DFT results

At the r2SCAN level, a freestanding sheet of Mo1 Se1 Ta1 Te3 shows a mixing enthalpy ΔH_mix with respect to TaMoTe4 and TaMoSe4 in the same 2D structure of 19.20 meV/atom.
At the PET-OMAD-S (machine-learned potential) level, a freestanding sheet of Mo1 Se3 Ta1 Te1 shows a mixing enthalpy ΔH_mix with respect to TaMoTe4 and TaMoSe4 in the same 2D structure of -3.683 meV/atom.